formula	symmetry	theory	remark	result
C6H10O5	P21	r2SCAN+rVV10	-	nearest neighbours (H–O) 0.98 Å; nearest neighbours (C–H) 1.09 Å; nearest neighbours (C–O) 1.20 Å
monoclinic CaAu₂(SO₄)₄	C2/m	r2SCAN shifted to the HSE06 gap	-	onset of direct absorption at 1 per μm 3.79 eV; calculated onset above band gap 0.17 eV; onset of direct absorption at 10 per μm 4.08 eV; direct absorption at 589 nm 0.00 per μm; efficiency of an ideal solar cell 0.5 μm thick by direct absorption 0.4 %
monoclinic AsTe	C2	r2SCAN+rVV10	-	field gradient Vzz (As) -14.7 ×10²¹ V/m²; field gradient's asymmetry (As) 0.45; quadrupole coupling size (As) 111 MHz; highest NQR line (As) 57.1 MHz; field gradient Vzz (Te) -67.8 ×10²¹ V/m²; field gradient's asymmetry (Te) 0.26
orthorhombic Mg₂Ir₃Si	Cmmm	r2SCAN	-	bulk modulus 191 GPa
trigonal Sc₃ZrZn₈	P3m1	r2SCAN	metallic, and in good metals electrons carry most of the heat	bulk over shear modulus 1.54; longitudinal sound speed 5.34 km/s; transverse sound speed 3.15 km/s; mean sound speed 3.49 km/s; Debye temperature 408 K; minimum lattice thermal conductivity 1.0 W/(m K)
NiRuIr3	P21/m	r2SCAN	-	electrons per atom (filled shells, Ni 3d) 8.8; band centre from the Fermi level (filled shells, Ni 3d) -2.25 eV; electrons per atom (filled shells, Ru 4d) 7.2; band centre from the Fermi level (filled shells, Ru 4d) -3.48 eV; electrons per atom (filled shells, Ir 5d) 7.8; band centre from the Fermi level (filled shells, Ir 5d) -3.98 eV
tetragonal TaGa₂	I4₁/amd	r2SCAN	-	energy of formation -0.17 eV/atom
trigonal LaAu₂ZnAl₂	P3̄m1	r2SCAN	-	volume 20.1 Å³/atom